DFT results

crystal; case; theory; remark; initial-state Ga 1s binding-energy shift (relative to its element's mean in the defect-free film) [eV]; initial-state Ga 1s binding-energy shift (relative to the same atom without the defect) [eV]
a-In–Ga–Zn–O with cation ratio In:Ga:Zn = 1:4:1; "Ga atom (bonded to 6 O; 3.73 Å from the defect) at an O vacancy (charge 0; the missing O was bonded to 1 In, 2 Ga and 1 Zn; nearest metals Ga at 1.5 Å, Zn at 1.8 Å, In at 2.3 Å, Ga at 2.8 Å and Zn at 3.1 Å)"; r2SCAN; "not checked against measurements; a learned potential made the glass; with the core hole its sign may differ"; -0.01; 0.03
a-InGaO (In:Ga = 1:2); "Ga atom (bonded to 4 O; 3.52 Å from the defect) at interstitial H (charge -1; as a hydroxyl; nearest metals Ga at 2.5 Å, In at 2.7 Å, Ga at 3.1 Å, In at 3.2 Å and Ga at 3.2 Å)"; r2SCAN; "not checked against measurements; a learned potential made the glass; the structure isn't a minimum in HSE06; metals trap two of the electrons, and in HSE06 such forms are almost never as stable as charge +1; includes a lasting rearrangement of the glass; without the cell's charged background, about 0.2 eV higher per unit of positive charge; with the core hole its sign may differ"; -0.04; 0.15
amorphous Ga-Zn oxide (Ga:Zn = 5:1); "Ga atom (bonded to 4 O; 3.83 Å from the defect) at an O vacancy holding one H (charge -1; as H on metal; the missing O was bonded to 3 Ga; nearest metals Ga at 1.5 Å, Ga at 1.5 Å, Ga at 1.8 Å, Ga at 3.3 Å and Ga at 3.5 Å)"; r2SCAN; "not checked against measurements; a learned potential made the glass; metals trap two of the electrons; without the cell's charged background, about 0.2 eV higher per unit of positive charge; with the core hole its sign may differ"; 0.17; -0.23
amorphous Ga-Zn oxide (Ga:Zn = 1:1); "Ga atom (bonded to 5 O; to 4 O without the defect; 3.89 Å from the defect) at an O vacancy holding two H (charge +2; as one H on metal and a hydroxyl; the missing O was bonded to 2 Ga and 1 Zn; nearest metals Ga at 1.9 Å, Ga at 1.9 Å, Ga at 3.5 Å, Zn at 3.8 Å and Ga at 3.8 Å)"; r2SCAN; "not checked against measurements; a learned potential made the glass; includes a lasting rearrangement of the glass; without the cell's charged background, about 0.2 eV higher per unit of positive charge; with the core hole its sign may differ"; 0.10; 0.06
a-InGaO (In:Ga = 2:1); "Ga atom (bonded to 5 O; 3.04 Å from the defect) at an O vacancy holding one H (charge -1; as H on metal; the missing O was bonded to 1 In and 2 Ga; nearest metals In at 1.5 Å, Ga at 2.1 Å, Ga at 2.1 Å, In at 3.2 Å and Ga at 3.4 Å)"; r2SCAN; "not checked against measurements; a learned potential made the glass; the structure isn't a minimum in HSE06; it may ionize in a larger cell; metals trap two of the electrons, and in HSE06 such forms are almost never as stable as charge +1; without the cell's charged background, about 0.2 eV higher per unit of positive charge; with the core hole its sign may differ"; 0.05; -0.11
a-InGaO (In:Ga = 1:5); "Ga atom (bonded to 4 O; 3.70 Å from the defect) at interstitial H (charge -1; as H on metal; nearest metals Ga at 1.6 Å, In at 2.1 Å, Ga at 3.0 Å, Ga at 3.0 Å and Ga at 3.3 Å)"; r2SCAN; "not checked against measurements; a learned potential made the glass; usually not the lowest form at this charge; without the cell's charged background, about 0.2 eV higher per unit of positive charge; with the core hole its sign may differ"; -0.28; -0.03
Ga2O3 in the amorphous state; "Ga atom (bonded to 5 O and 1 H; to 5 O without the defect; 1.90 Å from the defect) at interstitial H (charge -1; as H on metal; nearest metals Ga at 1.6 Å, Ga at 1.9 Å, Ga at 2.9 Å, Ga at 3.0 Å and Ga at 3.4 Å)"; r2SCAN; "not checked against measurements; a learned potential made the glass; usually not the lowest form at this charge; includes a lasting rearrangement of the glass; without the cell's charged background, about 0.2 eV higher per unit of positive charge; with the core hole its sign may differ"; -0.14; -0.17
amorphous Ga-Zn oxide (Ga:Zn = 2:1); "Ga atom (bonded to 4 O; 3.76 Å from the defect) at an O vacancy holding one H (charge -1; as H on metal; the missing O was bonded to 2 Ga and 1 Zn; nearest metals Ga at 1.6 Å, Zn at 1.8 Å, Ga at 3.1 Å, Zn at 3.4 Å and Ga at 3.5 Å)"; r2SCAN; "not checked against measurements; a learned potential made the glass; metals trap two of the electrons; without the cell's charged background, about 0.2 eV higher per unit of positive charge; with the core hole its sign may differ"; -0.19; 0.00
a-In–Ga–Zn–O with cation ratio In:Ga:Zn = 1:3:2; "Ga atom (bonded to 4 O; 3.52 Å from the defect) at an O vacancy with one H 3.6 Å away (charge -1; as H on metal; the missing O was bonded to 1 Ga and 3 Zn; the metals nearest to the vacant site are Zn at 1.2 Å, Ga at 1.6 Å, Zn at 2.4 Å, Ga at 3.0 Å and Ga at 3.5 Å)"; r2SCAN; "not checked against measurements; a learned potential made the glass; metals trap two of the electrons, and in HSE06 such forms are almost never as stable as charge +1; without the cell's charged background, about 0.2 eV higher per unit of positive charge; with the core hole its sign may differ"; -0.27; 0.06